Simulation summary

With r²SCAN+rVV10, we obtain for C3H8NO5P [P21/c] an electric field gradient V_zz at P of 3.42 ×10²¹ V/m², an EFG asymmetry parameter η at the P site of 0.60, an electric field gradient V_zz at N of 3.28 ×10²¹ V/m², an EFG asymmetry parameter η at the N site of 0.89, a N NQCC (absolute value) of 1.62 MHz and a max. NQR freq. (N) of 1.58 MHz.

Calculations on C24H18N4 [P-1] with r²SCAN+rVV10 shifted to the HSE06 gap yield a long-wavelength limit of the optical refractive index n_∞ of 1.87, an electronic contribution to the dielectric constant of 3.52, an optical constant n at 589 nm of 1.96, a static electronic birefringence of 0.328, a birefringence at a wavelength of 589 nm of 0.433 and an Abbe value of 13.

Calculations on MnRh2O6 [P42/mnm] with r²SCAN+U yield an unscreened plasma frequency of 0.83 eV, a square root of the mean-square Fermi velocity of 1.25 ×10⁵ m/s, a figure of merit ρ_0λ of 100 ×10⁻¹⁶ Ω m², an ω_p,min of 0.74 eV, a maximum plasma frequency of 0.87 eV and a resistivity × MFP along the best axis of 93.8 ×10⁻¹⁶ Ω m².

With DFT-r2SCAN, we obtain for Al1 In1 O6 Ru1 [P-31c] a bulk modulus K of 182 GPa.